Compound, Symmetry, System, Theory, Remark, Result
Cu7Ni, P2/m, -, PBEsol, -, density of electronic states g(E) within roughly 0.4 eV on either side of the Fermi level 0.445 states/eV per atom
Pt7Ag, Fm-3m, "neutral Pt-on-Ag antisite, 32-atom cell", HSE06, -, density of electronic states g(E) within roughly 0.4 eV on either side of the Fermi level 1.032 states/eV per atom
Cr5B2Ge, I4/mcm, "V_{B}^× center, 32-site supercell", SCAN, -, density of electronic states g(E) within roughly 0.4 eV on either side of the Fermi level 0.935 states/eV per atom
Zn5Rh5Sr2, Pmmm, "V_{Rh}^× center (next to 3 Rh and 5 Zn), 24-site supercell", SOGGA, -, density of electronic states g(E) within roughly 0.4 eV on either side of the Fermi level 0.604 states/eV per atom
AlZr4C3, P63/mmc, "V_{C}^× center (site 2 of 2), 48-site supercell", HSE06, -, density of electronic states g(E) within roughly 0.4 eV on either side of the Fermi level 0.239 states/eV per atom
Y3Au2Ga, P4/mmm, "Sc substituting for Y (next to 4 Au and 4 Ga), 1 in 12", HLE17, -, density of electronic states g(E) within roughly 0.4 eV on either side of the Fermi level 0.835 states/eV per atom
Cr2WNb, P4/mmm, "V_{Cr}^× center, 32-site supercell", PBEsol, -, density of electronic states g(E) within roughly 0.4 eV on either side of the Fermi level 0.732 states/eV per atom
Ti3Sn, Pm-3m, "Pb substituting for Sn, 1 in 8", LDA, -, density of electronic states g(E) within roughly 0.4 eV on either side of the Fermi level 1.548 states/eV per atom
CuMgCa, P31m, "Au_{Cu} center (next to 3 Ca and 6 Mg), 1 out of 18", r2SCAN, -, density of electronic states g(E) within roughly 0.4 eV on either side of the Fermi level 0.570 states/eV per atom
Ca5Pd2, P-1, "Ti substituting for Ca (4-fold site), 1 in 20", r2SCAN, -, density of electronic states g(E) within roughly 0.4 eV on either side of the Fermi level 0.710 states/eV per atom
WB, C2/c, -, LDA, -, density of electronic states g(E) within roughly 0.4 eV on either side of the Fermi level 0.379 states/eV per atom
Ca5Ge3, I4/mcm, -, PBEsol, "doubtful: the average over energy may be far from the value at the Fermi level itself, and can even change the other way", density of electronic states g(E) within roughly 0.4 eV on either side of the Fermi level 0.541 states/eV per atom
AlB7N4P4, Cm, -, LDA, -, density of electronic states g(E) within roughly 0.4 eV on either side of the Fermi level 0.089 states/eV per atom
SnW2NbS8, P3m1, "V_{S}^× center (site 4 of 8), 36-site supercell", rVV10, -, density of electronic states g(E) within roughly 0.4 eV on either side of the Fermi level 0.200 states/eV per atom
PuAl3, Pm-3m, "neutral Al vacancy, 32-atom cell", r2SCAN, not the ground state, density of electronic states g(E) within roughly 0.4 eV on either side of the Fermi level 0.882 states/eV per atom; spin polarization P close to the Fermi level 52.21 %; cell spin magnetic moment 42.86 μ_B; largest local spin magnetic moment μ_spin 5.084 μ_B
Ti5Ba2O9, P4/mmm, "Sr_{Ba} center, 1 out of 4", r2SCAN, -, density of electronic states g(E) within roughly 0.4 eV on either side of the Fermi level 0.332 states/eV per atom
Pt3CrY2Si4, P-4m2, -, MS-B86bl, -, density of electronic states g(E) within roughly 0.4 eV on either side of the Fermi level 0.359 states/eV per atom; spin polarization P close to the Fermi level -2.51 %; largest local spin magnetic moment μ_spin 2.782 μ_B
NbTi3Zr3N7, Cm, "H_{N} center (site 1 of 7), 1 out of 21", PBEsol, -, density of electronic states g(E) within roughly 0.4 eV on either side of the Fermi level 0.389 states/eV per atom
Y3LaCa3Te8, R-3m, -, MS0, -, density of electronic states g(E) within roughly 0.4 eV on either side of the Fermi level 0.325 states/eV per atom
AlPd3La2Si4, P-4m2, "H_{i}^× center, 40-site supercell", PBEsol, -, density of electronic states g(E) within roughly 0.4 eV on either side of the Fermi level 0.321 states/eV per atom
ordered Ta0.375Nb0.625As0.375P0.625, P1, "Bi_{P} center (next to 6 Nb), 1 out of 10", r2SCAN, -, density of electronic states g(E) within roughly 0.4 eV on either side of the Fermi level 0.224 states/eV per atom
InZnSc, P31m, "Mg_{Zn} center (next to 3 In and 6 Sc), 1 out of 9", HSE12, -, density of electronic states g(E) within roughly 0.4 eV on either side of the Fermi level 0.454 states/eV per atom
PtNb4, Fmmm, -, r2SCAN+SOC, -, density of electronic states g(E) within roughly 0.4 eV on either side of the Fermi level 0.974 states/eV per atom
Pd2MgCaSi2, P-3m1, -, r2SCAN, -, density of electronic states g(E) within roughly 0.4 eV on either side of the Fermi level 0.385 states/eV per atom
L12 Rh3Nb, -, "Pd_{Rh} center, 8.33% Pd substitution", r2SCAN, -, density of electronic states g(E) within roughly 0.4 eV on either side of the Fermi level 0.607 states/eV per atom
Ca2RhGeSn, C2/m, "V_{Ca}^× center (6-fold site), 30-site supercell", BLYP, -, density of electronic states g(E) within roughly 0.4 eV on either side of the Fermi level 0.508 states/eV per atom
NiPtCo2, I4/mmm, "Ni_{Pt}^× center, 36-site supercell", r2SCAN, -, density of electronic states g(E) within roughly 0.4 eV on either side of the Fermi level 0.814 states/eV per atom; spin polarization P close to the Fermi level -65.88 %; cell spin magnetic moment 45.97 μ_B; largest local spin magnetic moment μ_spin 2.090 μ_B
ZrSc3, C2/m, "Nb_{Sc} center (site 1 of 3), 1 out of 24", HSE06, -, density of electronic states g(E) within roughly 0.4 eV on either side of the Fermi level 1.118 states/eV per atom
Pb3CoZr5, P63/mcm, "Al_{Co} center, 1 out of 4", HSE06, -, density of electronic states g(E) within roughly 0.4 eV on either side of the Fermi level 0.641 states/eV per atom
In4Ni2LuY, Amm2, -, r2SCAN, -, density of electronic states g(E) within roughly 0.4 eV on either side of the Fermi level 0.415 states/eV per atom; shear modulus (VRH average) 46.45 GPa; VRH Young's modulus 119.2 GPa; energy relative to the composition-weighted average of YNiIn2 and LuNiIn2 in their Cmcm forms 0.730 meV per atom; VRH Poisson's ratio 0.283; longitudinal wave speed cL in a polycrystal 4.217 km/s
ZrRhPdAu, Pmmm, "neutral Pd vacancy, 32-atom cell", r2SCAN, "doubtful: the average over energy may be far from the value at the Fermi level itself, and can even change the other way", density of electronic states g(E) within roughly 0.4 eV on either side of the Fermi level 0.364 states/eV per atom
Ni3Pt3Mo, P63/m, "V_{Mo}^× center, 28-site supercell", HSE06, -, density of electronic states g(E) within roughly 0.4 eV on either side of the Fermi level 0.649 states/eV per atom